DFT results

compound & functional & BSE refractive index at 589 nm & expt. \\
\hline
H4IN phase III & HSE06+BSE & 2.003 & H4IN (Fm-3m): refractive index 1.703 (single crystal, at 589 nm, 298 K) \\